Simulation summary

HSE06 on r²SCAN+rVV10 geometries predicts that a freestanding (001)-oriented HfO2 thin film 6 cation layers thick, cut from the ferroelectric orthorhombic Pca2_1 phase (polar axis c, in-plane lattice relaxed, with areas as cut, with 1 × (OH⁻ added on the positive face and H⁺ added on the negative face) per 26 Å² cell) (remark: not checked against measurements; rough, as the bare film leaves this phase) has a H2O adsorption energy per pair of charges placed on the faces, relative to the clean slab (negative if exothermic) of 0.307 eV. HSE06 (partly with r²SCAN force constants) + T-matrix and Boltzmann transport predicts that Zr incorporated on the Al sublattice in B3 aluminium arsenide (defect charge +1, concentration 1e20 cm⁻³, carrier-phonon scattering not included) (remark: the same calculation in r2SCAN missed its lab check on dopants that give free carriers; the defect's scattering is probably a little low) has a mean defect scattering rate of 0.5 THz phonons of 0.058 ns⁻¹, a mean defect scattering rate of 1 THz phonons of 1.2 ns⁻¹, a mean defect scattering rate of 1.5 THz phonons of 13 ns⁻¹, a mean defect scattering rate of 2 THz phonons of 180 ns⁻¹, a mean defect scattering rate of 3 THz phonons of 76 ns⁻¹ and a mean defect scattering rate of 4 THz phonons of 58 ns⁻¹. r²SCAN with a full core hole gives an O atom (neighbours Ga at 1.86 Å (which has 4 O), Ga at 1.87 Å (4 O), In at 2.23 Å (5 O)) in a-InGaZnO4 at a low density of 5.24 g/cm³ (pristine structure from quench run 3, 1 eV line broadening, absolute energy scale set by the measured peak of ZnO) (remark: not checked against measurements; a learned potential made the glass) an O K-edge XAS peak cross-section (1st of 2 peaks) of 1.13 Mb and an O K-edge absorption cross section at the 2nd of 2 peaks of 1.22 Mb. r²SCAN+rVV10 predicts that hexafluoroacetylacetone (enol) adsorbed on bare Ru(0001) surface (cell footprint 1.01 nm²) has a Δμ per cell on adsorption (positive for positive end outward) of -0.07 e Å, an adsorption-induced work function change of 0.08 eV, a shift in the adsorption energy due to zero-point vibrations of -0.04 eV and a harmonic adsorption entropy at 250 °C and 1 bar of -228 J/(mol K).